Calculated properties

Compound & Symmetry & System & Method & Dissolution energy of copper [eV] & ΔH$_{sol}$(Cu) at saturation [eV] & V(cell with one Cu solute) − V(pristine cell) [Å3] & Solution enthalpy difference (at saturation minus from the element) [eV] \\
\hline
HfTa2C3 & Immm & dilute Cu solute & DFT (r2SCAN) & 2.95 & 2.95 & 8.5 & 0.00 \\